Simulation summary

Within ωB97M-V//r²SCAN+rVV10, HfI4 adsorbed on a full inhibitor layer of trimethoxy(propyl)silane (bound by Si(nPr)(OMe)3 + H* → SiC5H13O2* + CH4O; 2.5 per nm²), less one molecule per cell, on amorphous HfO2 with 6.7 OH/nm² (1.19 nm² surface unit cell) (remark: not checked against measurements; includes a rearrangement of the surface; one patch of a glass that a learned potential made) is found to have a ΔE_ads for the molecularly adsorbed state (negative = stable) of -1.72 eV.
One H2O molecule in SiOₓ (amorphous, x = 1.75, cell formula Si40O70) (at one cell's limiting aperture, a ring window of 7 Si and 5 O atoms, centered 1.97 Å from the closest atom of the undeformed glass, nearest contact H–O 2.16 Å) was studied in rev-vdW-DF2 on r²SCAN+rVV10 geometries (remark: not checked against measurements; the glass is a bond-switching model), where its gas permeation barrier, taken as the maximum insertion energy along the easiest path through the glass with respect to the free gas equals 0.56 eV and its Ea for diffusion (highest transition state on the easiest route through the glass vs. the most stable site) equals 1.15 eV.